DFT results

## AgAl6La2Si4 (space group R-3m)
r2SCAN results
average Bader charge of La: 1.44 e
average Bader charge of Ag: -3.15 e
average Bader charge of Al: 1.68 e
average Bader charge of Si: -2.46 e

## Ag3NbF8 (space group C222)
r2SCAN+rVV10 results
average Bader charge of Ag: 0.78 e
average Bader charge of Nb: 3.14 e
average Bader charge of F: -0.69 e

## NiCrN2 (space group I-42d)
r2SCAN results
average Bader charge of Ni: 0.94 e
average Bader charge of Cr: 1.66 e
average Bader charge of N: -1.30 e

## C18H48GeSi3Sn (space group R3)
r2SCAN+rVV10 results
average Bader charge of Sn: 1.21 e
average Bader charge of Ge: -0.69 e
average Bader charge of Si: 2.36 e
average Bader charge of C: -0.44 e
average Bader charge of H: 0.01 e

## Pd4Zn (space group R-3m)
r2SCAN results
average Bader charge of Pd: -0.12 e
average Bader charge of Zn: 0.47 e

## Nd3CuGeSe7 (space group P63)
r2SCAN+rVV10 results
average Bader charge of Nd: 1.88 e
average Bader charge of Cu: 0.28 e
average Bader charge of Ge: 1.04 e
average Bader charge of Se: -1.00 e

## CoIr3Sc2Si4 (space group P-4m2)
r2SCAN results
average Bader charge of Sc: 1.69 e
average Bader charge of Co: -0.32 e
average Bader charge of Ir: -2.62 e
average Bader charge of Si: 1.20 e

## In6LaY2 (space group P6/mmm)
r2SCAN results
average Bader charge of La: 1.16 e
average Bader charge of Y: 1.42 e
average Bader charge of In: -0.67 e

## AgBa2Bi3Pt4 (space group P-4m2)
r2SCAN+rVV10 results
average Bader charge of Ba: 1.33 e
average Bader charge of Pt: -0.92 e
average Bader charge of Ag: -0.01 e
average Bader charge of Bi: 0.34 e

## Nb4RuS8 (space group P6_3/mmc)
r2SCAN results
average Bader charge of Ru: 0.70 e
average Bader charge of Nb: 1.58 e
average Bader charge of S: -0.88 e

## AgO4Se (space group C2/c)
r2SCAN results
average Bader charge of Ag: 1.13 e
average Bader charge of Se: 2.93 e
average Bader charge of O: -1.02 e

## InKS4Sc2 (space group P-6m2)
r2SCAN results
average Bader charge of K: 0.80 e
average Bader charge of Sc: 1.88 e
average Bader charge of In: 0.70 e
average Bader charge of S: -1.31 e

## AuBr8Tl5 (space group I-4)
r2SCAN+rVV10 results
average Bader charge of Tl: 0.67 e
average Bader charge of Au: 0.55 e
average Bader charge of Br: -0.49 e

## CaFeGe2O6 (space group P2_1/c)
r2SCAN+U results
average Bader charge of Ca: 1.65 e
average Bader charge of Fe: 1.49 e
average Bader charge of Ge: 2.46 e
average Bader charge of O: -1.34 e

## C14H15FeNO2 (space group P2_1)
r2SCAN+rVV10 results
average Bader charge of N: -1.25 e
average Bader charge of H: 0.11 e
average Bader charge of Fe: 0.84 e
average Bader charge of C: 0.08 e
average Bader charge of O: -1.16 e

## PbInCl3 (space group R-3)
r2SCAN+rVV10 results
average Bader charge of Pb: 1.32 e
average Bader charge of In: 0.79 e
average Bader charge of Cl: -0.70 e

## C2Fe2O7 (space group P2_1/c)
r2SCAN+U results
average Bader charge of Fe: 1.90 e
average Bader charge of C: 2.40 e
average Bader charge of O: -1.23 e

## FeNi4 (space group I4/m)
r2SCAN results
average Bader charge of Fe: 0.49 e
average Bader charge of Ni: -0.12 e

## CoGaO5Sr2 (space group Cmc2_1)
r2SCAN+U results
average Bader charge of Sr: 1.60 e
average Bader charge of Co: 1.58 e
average Bader charge of Ga: 1.87 e
average Bader charge of O: -1.33 e

## Cu5Sc4Y (space group P4/mmm)
r2SCAN results
average Bader charge of Y: 1.47 e
average Bader charge of Sc: 1.49 e
average Bader charge of Cu: -1.49 e

## PbMnO3 (space group Pm-3m)
r2SCAN+U results
average Bader charge of Pb: 1.51 e
average Bader charge of Mn: 1.98 e
average Bader charge of O: -1.16 e

## BaGa2Te4 (space group Cccm)
r2SCAN+rVV10 results
average Bader charge of Ba: 1.44 e
average Bader charge of Ga: 0.72 e
average Bader charge of Te: -0.72 e

## AuCu2Sc3 (space group P-3m1)
r2SCAN results
average Bader charge of Sc: 1.56 e
average Bader charge of Cu: -1.31 e
average Bader charge of Au: -2.06 e

## AuGe5Te4 (space group Cm)
r2SCAN+rVV10 results
average Bader charge of Au: -0.53 e
average Bader charge of Ge: 0.39 e
average Bader charge of Te: -0.36 e

## CoO8Pu2Zn (space group Cmmm)
r2SCAN+U results
average Bader charge of Zn: 1.43 e
average Bader charge of Co: 1.49 e
average Bader charge of Pu: 2.71 e
average Bader charge of O: -1.04 e

## InMg2Sr (space group P4/nmm)
r2SCAN results
average Bader charge of Sr: 1.29 e
average Bader charge of Mg: 0.68 e
average Bader charge of In: -2.65 e

## Ca3Pd4Sn7 (space group C2/m)
r2SCAN results
average Bader charge of Ca: 1.41 e
average Bader charge of Pd: -0.98 e
average Bader charge of Sn: -0.04 e

## Au3Ge2Sn2 (space group C2/m)
r2SCAN results
average Bader charge of Au: -0.67 e
average Bader charge of Sn: 0.78 e
average Bader charge of Ge: 0.22 e

## MgCoRh2 (space group P4/mmm)
r2SCAN results
average Bader charge of Mg: 1.58 e
average Bader charge of Co: 0.46 e
average Bader charge of Rh: -1.02 e

## RbCuInBr6 (space group P1)
r2SCAN+U+rVV10 results
average Bader charge of Rb: 0.86 e
average Bader charge of Cu: 0.82 e
average Bader charge of In: 1.53 e
average Bader charge of Br: -0.54 e

## Y2Pt4CuAs3 (space group P-4m2)
r2SCAN results
average Bader charge of Y: 1.85 e
average Bader charge of Pt: -0.89 e
average Bader charge of Cu: 0.14 e
average Bader charge of As: -0.09 e

## Ga5Pd2Y (space group Immm)
r2SCAN results
average Bader charge of Y: 1.76 e
average Bader charge of Pd: -1.09 e
average Bader charge of Ga: 0.08 e